Simulation summary

compound & space group & method & VRH shear modulus G [GPa] & VRH Young's modulus [GPa] & polycrystalline Poisson's ratio ν (Hill average) & isotropic aggregate V_P [km s⁻¹] & polycrystalline shear wave velocity [km s⁻¹] & elastic Debye temperature θ_D [K] \\
\hline
orthorhombic Co1 Fe2 Mn1 & Pmmm, #47 & MEAM (force field) & 72.04 & 191.3 & 0.328 & 5.904 & 2.987 & 440.4 \\